Calculated properties

formula, symmetry, case, functional, remark, result, observed
InC, P63/mmc, "(0001) surface, 12.5 Å film", r2SCAN meta-GGA, doubtful: it includes the strain energy of another functional's geometry, specific surface energy 0.45 J/m², -
Li4Mg3Bi, Im-3m, -, GGA-PBEsol, -, compression modulus 29 GPa, -
CdZnO2, Pm, -, MACE-MPA-0 (machine-learned potential), -, formation energy -1.25 eV per atom, -
B2 IrAl, Pm-3m, "(110) surface, 10.5 Å film", WC, -, density of states within about 0.2 eV of the Fermi energy 0.349 states/eV per atom, -
1T-PtSe2, P-3m1, "ultrathin sheet, 4L", DFT-LDA, doubtful, density of states within about 0.2 eV of the Fermi energy 0.217 states/eV per atom, -
W2S3Se, P2_1/m, "ultrathin sheet, 2L", optB86b-vdW, -, calculated minimum vertical band gap 1.555 eV, -
FeS, P4/nmm, "ultrathin sheet, layer number N = 1", rev-vdW-DF2, -, formation energy -0.54 eV per atom, -
W3MoSe4Te4, Pm, "neutral Mo_{W} center (next to 2 Se, 4 Te and 2 W), relative to the pure elements, supercell of 24 atoms", DFT-LDA, doubtful: it includes the strain energy of another functional's geometry, E_form -0.45 eV, -
NiTi2, -, "(111)-cut slab, around 10 angstroms thick, outermost titanium swapped out for tantalum", GGA-PBE, -, mean nearest-neighbour distance 2.506 Å; thickness d from the bottommost to the topmost atom 8.273 Å; nearest-neighbour distance from a substitution site to the rest of the slab 2.479 Å, -
In4AsP3, P-43m, -, r2SCAN+rVV10, -, average volume per atom 26.1 Å³ per atom, -
HfTiCl8, P2, -, r2SCAN+rVV10, -, calculated widest band gap in the vicinity of the Fermi level 2.634 eV; calculated highest occupied to lowest unoccupied eigenvalue gap 2.634 eV, -
MnGa2S4, R3m, "ultrathin sheet, layer number N = 1", PBE+D3(BJ), doubtful, electron work function 5.58 eV, -
hcp Pd, P63/mmc, "(10-10) surface, 4.7 Å film", r2SCAN meta-GGA, doubtful: it includes the strain energy of another functional's geometry, specific surface energy 1.47 J/m², "Pd (fcc, Fm-3m): mean surface energy = 2.1 J/m²"
YScIn2N4, Pmm2, -, GGA-PBE, -, electron effective mass m* 0.20 m₀, -
CoNiSi4, R-3m, "Ge substituting for Si (4-fold site), 25% Ge", LDA (VWN), -, density of states within about 0.4 eV of the Fermi energy 0.222 states/eV per atom, -
β-FeB, Pnma, "(001) surface, 7.9 Å thick layer", GGA-PBEsol, -, specific surface energy 3.30 J/m², -
TiSnS3Se, P3m1, "neutral Ti vacancy, 24-atom cell", PBE+D3(BJ), "doubtful: the moment doesn't fit the electron count, so bands are partly filled on this k-mesh", calculated widest band gap in the vicinity of the Fermi level 0.216 eV; calculated highest occupied to lowest unoccupied eigenvalue gap 0.000 eV, -
CuPt-ordered In2AsSb, R3m, "neutral As-on-Sb antisite, 28-atom cell, from the pure elements", GGA-PBEsol, -, E_form -0.28 eV, -
Y2O2Se, P-3m1, -, DFT-LDA, -, calculated minimum vertical band gap 2.302 eV, -
InGa2P3, Imm2, -, r2SCAN meta-GGA, -, calculated E_gap 1.80 eV, -
LaSbTe, P4/nmm, "(100) surface, 6.5 Å film", GGA-PBEsol, -, specific surface energy 1.00 J/m², -
NiPtAs4, P2_1/c, -, GGA-PBE, -, calculated E_gap 0.00 eV, -
wurtzite AlN, P6_3mc, "(10-10) surface, 8.1 Å thick layer", r2SCAN meta-GGA, -, calculated E_gap 3.02 eV, "bulk AlN (wurtzite, P63mc): band gap = 6.1 eV (0 K)"
PbCdSSe, R3m, -, r2SCAN meta-GGA, -, orientationally averaged effective hole mass (harmonic average) 0.372 m₀, -